With r²SCAN+rVV10 with HSE06 band edges, we obtain for C on P's site in NaP15 (space group P-1) (site 2i at 0.02 0.44 0.34) an emission width at 300 K (electron capture at charge 0) of 0.24 eV. Calculations on copper on the zinc site (Cu_Zn) in GaZnCuSe₃ (space group Cm, monoclinic) (Δμ at the growth limit of lowest defect ΔHf) with r²SCAN with HSE06 band edges yield a formation energy with Fermi level in mid gap of -0.14 eV. Calculations on the aluminum-lutetium pair (Al_Hf–Lu_Hf) in monoclinic HfO₂ (space group P2₁/c, monoclinic) with HSE06 (remark: the host may rearrange around Al_Hf–Lu_Hf(0)) yield a transition level above valence band (0/-2) of 1.28 eV and a transition level below conduction band (0/-2) of 4.40 eV. Calculations on potassium incorporated on the barium sublattice (K_Ba) in BaSi₂O₂N₂ (space group Pbcn, orthorhombic) (Δμ at the growth limit of lowest defect ΔHf) with r²SCAN with HSE06 band edges (remark: further charges may be stable) yield a formation energy with Fermi level at valence band top (charge 0) of 2.04 eV and a formation energy with Fermi level at valence band top (charge -1) of 2.82 eV. Calculations on the (100) surface of Ti5Ge4 (space group Pnma) (ending in 2 Ti over Ge) with r2SCAN yield a work function of 3.64 eV. With HSE06, we obtain for HfAgYS₄(001) surface (space group Imma, orthorhombic) (Ag-terminated, with 2 S beneath, from the bulk band edges) an electron affinity of 4.15 eV. With HSE06, we obtain for interstitial H in SrCa2Se3 (space group P-3m1) a transition level above valence band (+1/-1) of 1.65 eV and a transition level below conduction band (+1/-1) of 1.32 eV. Calculations on a native tellurium interstitial (Teᵢ) in InBiTe₂ (space group R3m, rhombohedral) (Δμ at the growth limit of lowest defect ΔHf) with r²SCAN+rVV10 with HSE06 band edges (remark: further charges may be stable; The perfect crystal gains by a distortion that a defect or a carrier set off in another calculation, so it is probably unstable at 0 K, and these numbers are for the undistorted form) yield a formation energy with Fermi level at valence band top (charge 0) of 0.75 eV and a formation energy with Fermi level at valence band top (charge -2) of 0.76 eV. Calculations on a neutral missing molybdenum atom (V_Mo) in Mo₂BC (space group Cmcm, orthorhombic) (4c site (0, 0.32, 0.25), under Mo-rich conditions) with r2SCAN yield a unrelaxed formation energy of 2.50 eV and a change of net moment of 0.0 μB. Calculations on the phosphorus-titanium pair (P_C–Ti_Si) in 4H-SiC with HSE06 (remark: at or just beyond a band edge in HSE06) yield a transition level above valence band (0/-1) of 3.14 eV and a transition level below conduction band (0/-1) of 0.00 eV. With r²SCAN+U, we obtain for Sr₂NiSe₃O₉(010) surface (space group P-1, triclinic) (O-terminated, with SrSe beneath) an outer atoms move out from slab middle (O) of -0.10 Å. Calculations on the gallium-sulfur pair (Ga_Zn–S_O) in B4 ZnO with HSE06 (remark: the host may rearrange around S_O(+2)) yield a binding energy (positive if they attract) (Fermi level at the valence band's top) of -0.34 eV. With r²SCAN with HSE06 band edges, we obtain for a missing silicon atom (V_Si) in zinc-blende GeSi (Δμ at the growth limit of lowest defect ΔHf) a formation energy with Fermi level at valence band top (charge -1) of 3.48 eV, a formation energy with Fermi level at valence band top (charge -2) of 4.07 eV, a formation energy with Fermi level at valence band top (charge -3) of 5.30 eV and a formation energy with Fermi level at valence band top (charge -4) of 7.18 eV. With r2SCAN, we obtain for a neutral missing vanadium atom (Va_V) in V₄Bi₆SrO₂₀ (space group P-1, triclinic) (Wyckoff 2i, x = 0.05, y = 0.28, z = 0.76, vanadium-rich growth) a formation energy of 11.63 eV. With r²SCAN with HSE06 band edges, we obtain for lithium incorporated on the strontium sublattice (Li_Sr) in MgSrGe (space group Pnma, orthorhombic) a transition level above valence band (0/-1) of 0.01 eV and a transition level below conduction band (0/-1) of 0.38 eV. Calculations on tellurium on the tantalum site (Te_Ta) in Ta₆O₁₉Te₂ (space group P6₃/m, hexagonal) with DD-RSH-CAM yield a transition level above valence band (+1/-1) of 3.15 eV and a transition level below conduction band (+1/-1) of 2.13 eV. Calculations on Gd₃CI₃(10-1) surface (space group P2₁/m, monoclinic) (terminated by 2 I, with Gd beneath, from the bulk band edges) with r²SCAN+rVV10 yield an ionization potential of 3.63 eV. With r2SCAN, we obtain for Zn₃Pt₂La(10-11) surface (space group P6/mmm, hexagonal) (Zn-terminated, with Pt beneath and, on the other side, Pt-terminated, with LaZn₂ beneath) a mean surface energy of 1.31 J/m² and a mean tensile surface stress averaged over directions of 1.4 N/m. Calculations on nitrogen incorporated on the selenium sublattice (N_Se) in AlZn₂CuSe₄ (space group I-42m, tetragonal) (Δμ at the growth limit of lowest defect ΔHf) with r²SCAN with HSE06 band edges (remark: further charges may be stable) yield a formation energy with Fermi level in mid gap of 2.28 eV. With r2SCAN, we obtain for CdCu₂SiSeS₃(001) surface (space group Cm, monoclinic) (terminated by a half-occupied layer of Cu, with 2 S beneath, from the bulk band edges) an electron affinity of 3.81 eV. Calculations on Ce₂NCl₃(011) surface (space group Ibam, orthorhombic) (Ce-terminated, with Cl beneath) with r²SCAN+U yield a surface energy of 0.54 J/m². With r2SCAN, we obtain for zircon-type YAsO₄(101) surface (space group I4₁/amd, tetragonal) (Y-terminated, with 2 O beneath) a surface energy of 1.16 J/m². With r²SCAN+rVV10, we obtain for orthorhombic PbCsBr₃(001) surface (terminated by a half-occupied layer of Br, with Pb beneath) a surface energy of 0.24 J/m². Calculations on MnBaSb₂(001) surface (space group I4/mmm, tetragonal) (terminated by 2 Sb, with Ba beneath and, on the other side, Ba-terminated, with Sb beneath) with r²SCAN+rVV10 yield a mean surface energy of 1.13 J/m² and a mean tensile surface stress averaged over directions of 0.9 N/m.